zinc-blende SiC, silicon–carbon divacancy, 3C polytype, charge 0, spin 1, about C3v symmetry, nucleus: C with 4 Si at 1.88 to 1.91 Å, 2.98 Å from the atom with the most spin, mean of 3 alike | r²SCAN on HSE06 geometries (remark: in a test radical the isotropic part was over 25% off the all-electron value) | ¹³C isotropic hyperfine parameter a_iso: 6.15 MHz | axial component b of the carbon-13 hyperfine tensor (A∥ = a + 2b): 1.47 MHz